amorphous Hf64Si29Al7 oxide
functional: r²SCAN
remark: a learned potential made the glass
static relative permittivity εr: 13.2

glassy 70In2O3–30Ga2O3 (mol%)
functional: r²SCAN
remark: a learned potential made the glass
static relative permittivity εr: 15.2

amorphous Si54Mg28B18 oxide
functional: r²SCAN
remark: a learned potential made the glass
static relative permittivity εr: 5.39

glassy Ge15As7Se64Te14
functional: r²SCAN
remark: a learned potential made the glass
static relative permittivity εr: 10.8

amorphous In61Mg20Zn19 oxide
functional: r²SCAN
remark: a learned potential made the glass
static relative permittivity εr: 14.4

amorphous Zr51Hf29Lu12Ti8 oxide
functional: r²SCAN
remark: a learned potential made the glass
static relative permittivity εr: 22.8

glassy 47.1Al2O3–27.9ZrO2–25HfO2 (mol%)
functional: r²SCAN
remark: a learned potential made the glass
static relative permittivity εr: 14.0

glassy 55.7SiO2–41.2ZrO2–3.1Al2O3 (mol%)
functional: r²SCAN
remark: a learned potential made the glass
static relative permittivity εr: 9.52

glassy Ge30Ga15Se55
functional: r²SCAN
remark: a learned potential made the glass
static relative permittivity εr: 15.4

amorphous Al0.76La0.15Si0.09OxNy (N/(N+O) = 0.26)
functional: r²SCAN
remark: a learned potential made the glass
static relative permittivity εr: 11.4

glassy 37.9In2O3–35.9ZnO–26.2WO3 (mol%)
functional: r²SCAN
remark: a learned potential made the glass
static relative permittivity εr: 16.1

glassy Sb21Ag5S74
functional: r²SCAN
remark: a learned potential made the glass
static relative permittivity εr: 11.4

glassy 25.8Ta2O5–41.5HfO2–32.7GeO2 (mol%)
functional: r²SCAN
remark: a learned potential made the glass
static relative permittivity εr: 13.3

glassy 65.3In2O3–18.2ZnO–16.5ZrO2 (mol%)
functional: r²SCAN
remark: a learned potential made the glass
static relative permittivity εr: 15.8

glassy 77.3SiO2–15.3Y2O3–7.4Al2O3 (mol%)
functional: r²SCAN
remark: a learned potential made the glass
static relative permittivity εr: 7.32

glassy 72.6SiO2–24.2Y2O3–3.2Al2O3 (mol%)
functional: r²SCAN
remark: a learned potential made the glass
static relative permittivity εr: 8.79

glassy In16Sb11Se73
functional: r²SCAN
remark: a learned potential made the glass
static relative permittivity εr: 19.4

glassy 85.7In2O3–4.8Al2O3–9.5GeO2 (mol%)
functional: r²SCAN
remark: a learned potential made the glass
static relative permittivity εr: 15.7

amorphous In70Ga16W14 oxide
functional: r²SCAN
remark: a learned potential made the glass
static relative permittivity εr: 15.1

glassy Ge38As29Se33
functional: r²SCAN
remark: a learned potential made the glass
static relative permittivity εr: 16.6

glassy 25.4Na2O–50.7SiO2–23.9Al2O3 (mol%)
functional: r²SCAN
remark: a learned potential made the glass
static relative permittivity εr: 6.10

glassy Ge8Se77S15
functional: r²SCAN
remark: a learned potential made the glass
static relative permittivity εr: 7.51

glassy 25Ga2O3–40ZnO–35ZrO2 (mol%)
functional: r²SCAN
remark: a learned potential made the glass
static relative permittivity εr: 17.6

amorphous Si67Y24B9 oxynitride with 20% N
functional: r²SCAN
remark: a learned potential made the glass
static relative permittivity εr: 8.10